stannite Cu2CdGeTe4
functional: r2SCAN+rVV10
net magnetic moment μ: 0.00 μB/atom